tetragonal CaO8SrW2 [I-4, no. 82]
functional: TPSS
remark: doubtful
directional harmonic mean hole mass ⟨1/m_h*⟩⁻¹: 2.367 mₑ

tetragonal Al4As3GaP2 [I-4m2, no. 119]
functional: PBEsol+D3(BJ)
directional harmonic mean hole mass ⟨1/m_h*⟩⁻¹: 0.250 mₑ

monoclinic C6H12N2O4Sn [C2/c, no. 15]
functional: r2SCAN+rVV10
remark: doubtful
directional harmonic mean hole mass ⟨1/m_h*⟩⁻¹: 6.282 mₑ

monoclinic C7H6N2 [P21, no. 4], at p = 1.5 GPa
functional: rVV10
directional harmonic mean hole mass ⟨1/m_h*⟩⁻¹: 4.748 mₑ

monoclinic Ga2Se7Si2 [C2/m, no. 12]
functional: SCAN
remark: doubtful: the gap is so narrow that the bands may be inverted
directional harmonic mean hole mass ⟨1/m_h*⟩⁻¹: 0.880 mₑ

cubic Cl6Rb2Sn [Fm-3m, no. 225], with the lattice vectors of K2SnCl6
functional: BLYP
remark: doubtful
directional harmonic mean hole mass ⟨1/m_h*⟩⁻¹: 1.776 mₑ

rhombohedral O3SiZn [R32, no. 155], biaxially strained by -1.5% in the (0001) plane, cell otherwise fixed
functional: PBEsol+D3
remark: doubtful
directional harmonic mean hole mass ⟨1/m_h*⟩⁻¹: 1.261 mₑ

cubic ordered CuI0.75Cl0.25 [P-43m, no. 215], under biaxial strain of -0.5% in the (001) plane
functional: optB88-vdW
directional harmonic mean hole mass ⟨1/m_h*⟩⁻¹: 0.486 mₑ

trigonal CsF6LiZr [P312, no. 149], under biaxial strain of +3% in the (0001) plane
functional: revTPSS
directional harmonic mean hole mass ⟨1/m_h*⟩⁻¹: 3.100 mₑ

monoclinic S [P21/c, no. 14], at p = 4 GPa
functional: AK13
directional harmonic mean hole mass ⟨1/m_h*⟩⁻¹: 1.540 mₑ

KAlO2 [Pbca], -0.8% biaxial strain in the (001) plane
functional: hybrid DFT (HSE06)
remark: doubtful
directional harmonic mean hole mass ⟨1/m_h*⟩⁻¹: 3.510 mₑ

monoclinic C4H3Cl2NS [P21/c, no. 14], at p = 6 GPa
functional: MS2
directional harmonic mean hole mass ⟨1/m_h*⟩⁻¹: 1.721 mₑ